{"formula": "reactant complex of the gas-phase abstraction Pt(MeCp)(CH3)3 + OH → Pt(cyclo[C(CH2)CHCHCHCH])(CH3)3 + H2O", "case": "in the doublet electronic state", "xc": "PBE0-D3(BJ)//ωB97X-D3(BJ)", "remark": "not checked against measurements", "enthalpy at 298 K relative to the separated reactants [kJ/mol]": -18.6}
{"formula": "neutral F atom interacting with a neutral Ar atom in vacuum", "case": "lowest electronic state found, relative to the separated-atom limit", "xc": "scalar-relativistic ωB97M-V", "remark": "not checked against measurements", "interaction energy (2.4 Å apart) [eV]": 0.012}
{"formula": "defect complex of an oxygen vacancy and an added chlorine atom near the a-SiO2/a-InGaZnO4 heterointerface (model 2)", "case": "a-SiO2 side of interface 1, d = 0.4 Å", "xc": "HSE06", "remark": "one site in one model; includes a wider rearrangement of the stack; not checked against measurements", "binding energy (positive if bound) relative to a free Cl atom (charge +1 before and after) [eV]": 4.39, "binding energy (positive if bound) relative to a free Cl atom (Fermi level at the VBM of amorphous InGaZnO4) [eV]": 2.68, "binding energy (positive if bound) relative to a free Cl atom (Fermi level at mid-gap of amorphous InGaZnO4) [eV]": 3.99, "binding energy (positive if bound) relative to a free Cl atom (Fermi level at the CBM of amorphous InGaZnO4) [eV]": 3.15}
{"formula": "gas-phase ion-pair formation e⁻ + Hf(iPr)(OMe)3 → Hf(OMe)3⁺ + iPr⁻ + e⁻", "xc": "ωB97M-V//ωB97X-D3(BJ)", "remark": "not checked against measurements", "thermochemical threshold energy at 0 K [eV]": 9.22}